DFT results

monoclinic SrLaI2Br2 [No. 15] | r2SCAN+rVV10 | mean Bader charge on strontium atoms: 1.58 e | mean Bader charge on lanthanum atoms: 1.43 e | mean Bader charge on iodine atoms: -0.72 e | mean Bader charge on bromine atoms: -0.78 e
monoclinic potassium cadmium vanadium oxide KCd4V3O12 [No. 9] | DFT (r2SCAN) | mean Bader charge on potassium atoms: 0.87 e | mean Bader charge on cadmium atoms: 1.40 e | mean Bader charge on vanadium atoms: 2.26 e | mean Bader charge on oxygen atoms: -1.10 e
orthorhombic magnesium rhodium silicide Mg2Rh4Si3 [No. 64] | DFT (r2SCAN) | mean Bader charge on magnesium atoms: 1.63 e | mean Bader charge on rhodium atoms: -1.33 e | mean Bader charge on silicon atoms: 0.69 e
La4PtAsTe2 [P2/m] | r2SCAN+rVV10 | mean Bader charge on lanthanum atoms: 1.58 e | mean Bader charge on platinum atoms: -1.92 e | mean Bader charge on arsenic atoms: -1.76 e | mean Bader charge on tellurium atoms: -1.32 e